First-principles data

| crystal | symmetry | system | functional | remark | result |
|---|---|---|---|---|---|
| amorphous Al2O3 with 7.2 F per nm² | - | reaction Al(Me2amd)2* + F* → Al vacancy + AlF(Me2amd)2(g) (Me2amd = N,N'-dimethylacetamidinate) at a top Al atom (originally bonded to 2 O and 2 F), 1.11 nm² cell | r2SCAN+rVV10 | not checked against measurements; crowded by its periodic images; one patch of a glass that a learned potential made; the surface is metastable, as it has a lower form | desorption energy of the etch product 3.21 eV |
| an interstitial N2 molecule in amorphous In-Ga-Zn oxide (In:Ga:Zn = 2:2:1) | - | at a site beside a void where it rests at charge 0 as an N2 molecule, with N bonded to no metal, and N bonded to no metal, Fermi level at the conduction band minimum, against N2 gas | HSE06 (relaxed in HSE06) | a learned potential made the glass; not checked against measurements; without dispersion; one site in one model | formation energy (charge 0) 0.44 eV |
| gas-phase reaction TiCl3(OMe) → TiHCl3 + HCHO | - | - | PBE0-D3(BJ) | not checked against measurements; the saddle lies below the separated products | activation enthalpy at 298 K (one step) 270.9 kJ/mol; activation entropy at 298 K and 1 bar (one step) 1 J/(mol K) |
| PH3* → PH2* + H* on Ir(111) | - | - | harmonic transition-state theory on RPBE//rev-vdW-DF2 | the saddle is mainly another motion than the bond's breaking | log10 of the forward rate constant in s⁻¹ (200 °C) 8.4; log10 of the forward rate constant in s⁻¹ (300 °C) 9.0; log10 of the forward rate constant in s⁻¹ (400 °C) 9.4; log10 of the backward rate constant in s⁻¹ (300 °C, per site at unit coverages) 3.8; log10 of the reaction probability per collision from the gas (300 °C) 0.0 |
| Si(100)-(2×1), with one F on each dimer atom | - | etch step (*Si)2(*SiF)SiF + MeOH(g) → (*Si)2(*SiF)Si(OCH3) + HF(g) (MeOH replacing F), 1.18 nm² cell | transition-state theory on r2SCAN+rVV10 | this method missed its lab check on barriers | log10 of the rate of crossing the barrier in s⁻¹ (from the gas at 1 Torr, per free site, 25 °C) -3.4; log10 of the rate of crossing the barrier in s⁻¹ (from the gas at 1 Torr, per free site, 250 °C) -1.3; log10 of the rate of crossing the barrier in s⁻¹ (from the gas at 1 Torr, per free site, 600 °C) 0.0; log10 of the rate constant of crossing the barrier in s⁻¹ (from the adsorbed state, 25 °C) -1.4; log10 of the rate constant of crossing the barrier in s⁻¹ (from the adsorbed state, 250 °C) 4.5; log10 of the rate constant of crossing the barrier in s⁻¹ (from the adsorbed state, 600 °C) 7.6 |
| low-density amorphous structure of InGaZnO4 at 5.24 grams per cubic centimetre | - | O atom (neighbours Ga at 1.75 Å (which has 4 O), Zn at 1.90 Å (4 O), In at 2.16 Å (4 O); 3.3 Å from the defect) at an O vacancy holding one H (charge -1; as H on metal; the missing O was bonded to 2 In and 2 Zn; nearest metals In at 1.7 Å, Zn at 1.8 Å, In at 2.1 Å, Zn at 2.3 Å and Ga at 3.4 Å) | r2SCAN ΔSCF | not checked against measurements; a learned potential made the glass; it may ionize in a larger cell; metals trap two of the electrons, and in HSE06 such forms are almost never as stable as charge +1; without the cell's charged background, about 0.2 eV higher per unit of positive charge | core-level O 1s binding-energy shift (relative to its element's mean in the defect-free film) -0.47 eV |
| gas-phase dissociation FeCpMe(CO) → FeMe(CO) + Cp | - | - | ωB97M-V//ωB97X-D3(BJ) | not checked against measurements | bond dissociation energy at 0 K 3.00 eV |
| Mo(HCl)NCl2 on Mo/N-terminated β-Mo2N(001) | - | - | optB88-vdW//rev-vdW-DF2 | the same calculation in rev-vdW-DF2 missed its lab check; a bond is so stretched that an adsorbate may be little more than its pieces | formation energy (against Mo(s), HCl(g), NH3(g) and H2(g)) -3.69 eV |
| a-InGaO (In:Ga = 1:1) | - | O atom (neighbours Ga at 1.80 Å (which has 4 O), In at 2.14 Å (6 O), In at 2.22 Å (6 O)), defect-free, quenched sample 4 | LAK ΔSCF on r2SCAN geometries | not checked against measurements; a learned potential made the glass | core-level O 1s binding-energy shift (relative to its element's mean in the defect-free film) -0.64 eV |
| wurtzite CdSe | P63mc | Ge on Se's site | hybrid DFT (HSE06) | a further charge may be stable | highest stable charge 4 e; lowest stable charge -1 e |
| gas-phase dissociation BH(NMe2) → BH + NMe2 | - | - | CCSD(T)//ωB97X-D3(BJ) | not checked against measurements | bond dissociation energy at 0 K 4.54 eV |
| monoclinic P21/c ZrO2 with 3.12% cation-site Mg doping and 1.56% of O sites vacant for charge compensation | - | clamped to the polar phase's (001) plane at +2% biaxial strain, in its own lowest orientation, one quasi-random Zr31MgO63 cell | r2SCAN+rVV10 | - | mean Born effective charge of Mg 2.27 e; mean Born effective charge of Zr 5.26 e; mean Born effective charge of O -2.62 e |
| aqueous conversion of [B(HPO4)(OH)2]⁻ (trigonal planar, singlet, ligand bound by 1 phosphoryl O, protonated at phosphoryl O) to [B(H2PO4)(OH)3]⁻ (tetrahedral, singlet, ligand bound by 1 phosphoryl O, protonated at phosphoryl O ×2) | - | balanced by liquid water; ligand, in any protonation state: phosphate | LC-ωPBE-D3(BJ)/SMD//B3LYP-D4 with no outer waters | not checked against measurements | standard Gibbs energy change at 25 °C 18.5 kJ/mol |
| gas-phase dissociation Ti(NEtMe)3⁺ (rearranged) → Ti(NEtMe)2 + NEtMe⁺ (rearranged) | - | - | ωB97M-V//ωB97X-D3(BJ) | not checked against measurements | dissociation energy at 0 K 3.29 eV |
| zinc blende GaN with Mg on 16.7% of the cation sites and Si on 16.7% of the cation sites | - | stress-free, one quasi-random Ga32Mg8Si8N48 cell | r2SCAN+rVV10 | - | mean Bader charge of Ga 1.65 e; mean Bader charge of Si 3.14 e; mean Bader charge of Mg 1.69 e; mean Bader charge of N -1.90 e |
| an N dangling bond (backed by two Si) near the interface of nitrided SiO2 on Si0.75Ge0.25(110) strained to Si | - | 0.2 Å into the Si0.75Ge0.25 from interface 2 | hybrid DFT (HSE06) | one site in one model; one charge is only metastable; the defect moves or rebonds away from this site; this method failed its lab check on Si and SiC; includes rebonding | mass-weighted displacement ΔQ between the charge states (0/-1) 10.5 amu^½ Å |
| H at an interstitial site in amorphous In-Zn oxide (In:Zn = 1:3 at. ratio) | - | 153-atom sample no. 5, Fermi level at the conduction band minimum, against ½H2 | HSE06 (relaxed in HSE06) | a learned potential made the glass; the activation energy is too high, to judge by measurements; the highest saddle's energy is only estimated | lowest formation energy plus long-range migration barrier (charge +1) 0.17 eV |
| the gas-phase abstraction Ir(acac)(CO)2 + NH2 → Ir(CH3C(O)CHC(CH2)O)(CO)2 + NH3 | - | acac: acetylacetonate | PBE0-D3(BJ)//ωB97X-D3(BJ) | the same calculation in ωB97M-V missed its lab check on transition metals' reaction enthalpies | reaction enthalpy at 298 K -56.1 kJ/mol |
| unimolecular decomposition of MnH(CO)5(g) to Mn(CO)5(g) and H(g) | - | - | B2GP-PLYP-D3(BJ)//ωB97X-D3(BJ) | not checked against measurements | bond dissociation energy at 0 K 2.54 eV |
| [Au(NH3)(H2O)3]³⁺(aq) ⇌ [Au(NH3)(OH)(H2O)2]²⁺(aq) + H⁺(aq) | - | - | r2SCAN-D4/SMD//B3LYP-D4 with no outer waters and a literature proton hydration energy | the same calculation in ωB97M-V/SMD missed its lab check; the method's mean absolute error on like measurements is 4.0 log units | pKa at 25 °C -16.7 |
| amorphous SiO2 with 4.1 OH per nm² | - | reaction O-H* + SnCl4 → O-SnCl3* + HCl, 1.45 nm² cell | ωB97M-V//r2SCAN+rVV10 | r2SCAN+rVV10 missed its lab check on barriers; a lower path may exist; one patch of a glass that a learned potential made; the slab has a lower form | activation barrier (from the adsorbed state) 0.91 eV; transition-state energy (relative to the separated reactants) 0.17 eV |
| W(CO)2* dissociation to W(CO)* + CO* on Si-terminated WSi2(112) (tetragonal phase) | - | - | harmonic transition-state theory on r2SCAN+rVV10//rev-vdW-DF2 | the same calculation in rev-vdW-DF2 missed its lab check on barriers | log10 of the forward rate constant in s⁻¹ (200 °C) -3.2; log10 of the forward rate constant in s⁻¹ (300 °C) -0.5; log10 of the forward rate constant in s⁻¹ (400 °C) 1.4; log10 of the backward rate constant in s⁻¹ (300 °C, per site at unit coverages) 12.6 |
| monoclinic HfO2 | - | Zr dopant on a Hf site, net spin 0 μB at charge 0 and 1 μB at charge -1 | HISS | - | mass-weighted displacement ΔQ between the charge states (0/-1) 1.62 amu^½ Å; largest displacement of an atom between the charge states (0/-1) 0.17 Å |
| F⁺ fragment ion production via e⁻ + TaOF → TaO + F⁺ + 2e⁻ in the gas phase | - | - | B2GP-PLYP-D3(BJ)//ωB97X-D3(BJ) | not checked against measurements | thermochemical threshold energy at 0 K 23.20 eV |